First-principles data

W₂RhPt in Pmm2, #25
functional: DFT (r2SCAN)
ε_2 at 3 eV excluding the intraband (Drude) term: 29
ε_2 at 5 eV excluding the intraband (Drude) term: 14

Nb₂IrSi₂ in C2/m, #12
functional: DFT (r2SCAN)
average partial charge on niobium by Bader partitioning: 1.10 e
average partial charge on iridium by Bader partitioning: -2.07 e
average partial charge on silicon by Bader partitioning: -0.06 e

CaGa₂S₄ in P2₁/c, #14
functional: DFT (r2SCAN)
Ga 4s electron count per atom (filled states): 0.9
centre of gravity of the occupied Ga 4s states with respect to the top of the valence band: -7.39 eV
Ga 4p electron count per atom (filled states): 1.7
S 3p electron count per atom (filled states): 4.8
centre of gravity of the occupied S 3p states with respect to the top of the valence band: -2.14 eV

Zr₅Ir₆In in Immm, #71
functional: DFT (r2SCAN)
average partial charge on zirconium by Bader partitioning: 1.72 e
average partial charge on iridium by Bader partitioning: -1.53 e
average partial charge on indium by Bader partitioning: 0.58 e

CuPdTe3 in P21/m
functional: r²SCAN+rVV10
absorption cross section per unit volume of a small sphere in water from 400 to 700 nm: 24 μm²/μm³
absorption cross section per unit volume of a small sphere in water from 700 to 1350 nm: 4.1 μm²/μm³

Nb₂Pd in P4/nmm, #129
functional: DFT (r2SCAN)
absorption cross section per unit volume of a small sphere in water from 400 to 700 nm: 11 μm²/μm³
absorption cross section per unit volume of a small sphere in water from 700 to 1350 nm: 3.9 μm²/μm³

MnTiF₆ in Fm3̄m, #225
functional: r²SCAN+U
n-type DOS effective mass: 26 m₀
effective density of states for electrons at T = 300 K: 3.3e+21 cm^-3
gap to the next-higher conduction band in the same spin channel: 0.00 eV
hole mass: 21 m₀
hole DOS effective mass: 22 m₀
effective density of states at the valence band edge at 300 K: 2.6e+21 cm^-3

InNb₄S₈ in P6₃/mmc, #194
functional: DFT (r2SCAN)
CIELAB lightness L*: 65
a* coordinate in CIELAB color space: 0.00
CIE 1976 b* coordinate: -5
metric chroma C*_ab: 5